When the gas-phase reaction Sn(OtBu)2 → Sn(OH)(OtBu) + Me2C=CH2 is calculated with PBE0-D3(BJ), the magnitude of the imaginary frequency at the transition state is 1643 cm-1, the breaking C-H bond length in the transition state is 1.303 angstrom, the breaking O-C bond length in the transition state is 2.087 angstrom and the forming O-H bond length in the transition state is 1.335 angstrom. When the gas-phase reaction SiH3(NMe2) + HF → SiH3F + HNMe2 is calculated with PBE0-D3(BJ), the magnitude of the imaginary frequency at the transition state is 520 cm-1, the breaking F-H bond length in the transition state is 1.254 angstrom, the breaking Si-N bond length in the transition state is 1.841 angstrom, the forming N-H bond length in the transition state is 1.170 angstrom and the forming Si-F bond length in the transition state is 2.260 angstrom. We ran PBE0-D3(BJ) on the gas-phase reaction Bi(NEtMe)3 → BiH(NEtMe)2 + MeN=CHMe and found that its magnitude of the imaginary frequency at the transition state is 643 cm-1, its breaking C-H bond length in the transition state is 1.386 angstrom, its breaking Bi-N bond length in the transition state is 2.642 angstrom and its forming Bi-H bond length in the transition state is 2.050 angstrom. When the gas-phase reaction Ir(iPr-amd)(chd) + H2 → IrH(chd) + HiPr-amd (chd: 1,3-cyclohexadiene, iPr-amd: N,N'-diisopropylacetamidinato) is calculated with PBE0-D3(BJ), the magnitude of the imaginary frequency at the transition state is 1170 cm-1, the H···H separation in the TS geometry for the bond undergoing cleavage is 1.100 angstrom, the breaking Ir-N bond length in the transition state is 2.259 angstrom, the forming N-H bond length in the transition state is 1.330 angstrom and the forming Ir-H bond length in the transition state is 1.728 angstrom. When the gas-phase reaction WF4 + SiH4 → WHF3 + SiH3F is calculated with PBE0-D3(BJ), the magnitude of the imaginary frequency at the transition state is 128 cm-1, the breaking Si-H bond length in the transition state is 1.726 angstrom, the breaking W-F bond length in the transition state is 2.081 angstrom, the forming W-H bond length in the transition state is 1.759 angstrom and the forming F-Si bond length in the transition state is 1.856 angstrom. When the gas-phase reaction CH3C(NH)NH2 → CH3CN + NH3 is calculated with PBE0-D3(BJ), the absolute value of the TS imaginary frequency is 1751 cm-1, the N-H bond length in the transition state (breaking bond) is 1.488 angstrom, the C-N bond length in the transition state (breaking bond) is 1.598 angstrom and the N-H bond length in the transition state (forming bond) is 1.213 angstrom. We ran PBE0-D3(BJ) on the gas-phase reaction ZnMe(NHEt) → ZnHMe + HN=CHMe and found that its magnitude of the imaginary frequency at the transition state is 642 cm-1, its breaking C-H bond length in the transition state is 1.680 angstrom, its breaking Zn-N bond length in the transition state is 2.049 angstrom and its forming Zn-H bond length in the transition state is 1.673 angstrom. When the gas-phase reaction Al(OtBu)3 + NH3 → Al(NH2)(OtBu)2 + tBuOH is calculated with PBE0-D3(BJ), the magnitude of the imaginary frequency at the transition state is 992 cm-1, the breaking N-H bond length in the transition state is 1.410 angstrom, the breaking Al-O bond length in the transition state is 1.869 angstrom, the forming O-H bond length in the transition state is 1.145 angstrom and the forming Al-N bond length in the transition state is 1.901 angstrom. When the gas-phase reaction SiMeCl3 + H2O → SiCl3(OH) + CH4 is calculated with PBE0-D3(BJ), the magnitude of the imaginary frequency at the transition state is 1316 cm-1, the breaking O-H bond length in the transition state is 1.155 angstrom, the breaking Si-C bond length in the transition state is 2.132 angstrom, the forming C-H bond length in the transition state is 1.436 angstrom and the forming Si-O bond length in the transition state is 1.778 angstrom. We ran PBE0-D3(BJ) on the gas-phase reaction TiCpH(OMe)2 → TiCp(OMe) + MeOH and found that its magnitude of the imaginary frequency at the transition state is 1269 cm-1, its breaking Ti-H bond length in the transition state is 1.840 angstrom, its breaking Ti-O bond length in the transition state is 1.970 angstrom and its forming O-H bond length in the transition state is 1.202 angstrom. When the gas-phase reaction Si(OH)(OtBu)3 + HF → SiF(OH)(OtBu)2 + tBuOH is calculated with PBE0-D3(BJ), the magnitude of the imaginary frequency at the transition state is 301 cm-1, the breaking F-H bond length in the transition state is 1.357 angstrom, the breaking Si-O bond length in the transition state is 1.775 angstrom, the forming O-H bond length in the transition state is 1.046 angstrom and the forming Si-F bond length in the transition state is 2.102 angstrom. We ran PBE0-D3(BJ) on the gas-phase reaction Se(NEt2)2 → SeH(NEt2) + EtN=CHMe and found that its magnitude of the imaginary frequency at the transition state is 376 cm-1, its breaking C-H bond length in the transition state is 1.304 angstrom, its breaking Se-N bond length in the transition state is 2.462 angstrom and its forming Se-H bond length in the transition state is 1.789 angstrom.